The (10-13) surface of Zr4W3Mo3Re2 (P-6m2) was studied in DFT-r2SCAN, where its γ_surf equals 2.93 J/m2.

Within r2SCAN+rVV10, Ba₄Sr₂C₉(100) surface (C2/m) is found to have a γ_surf of 0.74 J/m2.

Within DFT-r2SCAN, Mn₂TaGa(100) surface (Fm-3m) is found to have a γ_surf of 1.97 J/m2.

Y₇ScO₁₂(0001) surface (R-3) was studied in DFT-r2SCAN, where its γ_surf equals 1.35 J/m2.